Q: What does HSE give for VGeO4 (Pmmn) (remark: doubtful)?
A: The me* is 3.07 mₑ.